First-principles data

With TASK, we obtain for LuSe5 (Cmcm) (P = 1.5 GPa) a density of states within about 0.4 eV of the Fermi level of 0.426 states/eV per atom.
With LDA+SOC, we obtain for KHgBr3 (Pm-3m) a density of states within about 0.2 eV of the Fermi level of 0.191 states/eV per atom.
Calculations on ZnInAsSe (R3m) (ε_biax = +3% in the (0001) plane) with HSE06 yield a theoretical smallest direct gap of 0.980 eV, a median energy of the optical transitions of 4.978 eV, an energy relative to the unstrained cell of 16.66 meV/atom and a mean in-plane stress, positive in tension of 3.202 GPa.
With SevenNet-l3i5 (machine-learned potential), we obtain for Co3PtNi2 (P3m1) a shear modulus (Hill average) of 69.63 GPa, a Young's modulus (Hill average) of 179.2 GPa, an elastic constant C11 of 226.1 GPa, an elastic constant C12 of 90.24 GPa, an elastic constant C13 of 83.32 GPa and an elastic constant C33 of 302.1 GPa.
With PBEsol, we obtain for neptunium monophosphide (P63/mmc) (remark: without LO-TO splitting) a highest zone-center phonon frequency of 269 cm⁻¹.
With r2SCAN, we obtain for NaLaNiCuAs2 (P-6m2) (+1.6% biaxial strain in the (0001) plane) a density of states within about 0.4 eV of the Fermi level of 0.546 states/eV per atom, an energy relative to the unstrained cell of 6.266 meV/atom and a mean in-plane stress, positive in tension of 2.987 GPa.
Calculations on FeCdGa5 (Ama2) with PBEsol yield a volume of 15.8 Å³ per atom.
Calculations on Li4MgP2 (R-3m) with MACE-MPA-0 (machine-learned potential) yield a shear modulus (Hill average) of 15.42 GPa, a Young's modulus (Hill average) of 40.50 GPa, an elastic constant C11 of 75.95 GPa, an elastic constant C12 of 18.44 GPa, an elastic constant C13 of 10.48 GPa and an elastic constant C33 of 95.56 GPa.
With HSE06, we obtain for Zn4SeSTe2 (Ama2) a density of 5.204 g/cm³, a mean distance to the nearest neighbour of 2.449 Å, a lattice constant a of 8.284 Å, a lattice constant b of 8.279 Å and a lattice constant c of 11.68 Å.
Calculations on ScHf2N3 (P-3m1) with LDA yield a theoretical band gap of 0.00 eV.
Calculations on HgZn3S3Te (R3m) with r2SCAN yield a volume of 23.0 Å³ per atom.
With HISS, we obtain for C3H6N8 (P-1) (ε_biax = -1% in the (001) plane) (remark: doubtful) a hole mass (harmonic mean over directions) of 2.493 m_e.